substrate-free ultrathin HfO2 film (polar orthorhombic Pmn21 parent phase, (110) orientation, 5 cation layers), 3.4 × 5.1 × 3.8 Å cell setting, -3% equibiaxial strain, adsorbate-free by r²SCAN+rVV10 (remark: this method missed its lab check) => percent change in the distance between cation planes 1 and 2 with respect to the bulk (counting inward from each surface and averaging the two) -1.9 %, percent change in the distance between cation planes 2 and 3 with respect to the bulk (counting inward from each surface and averaging the two) -0.3 %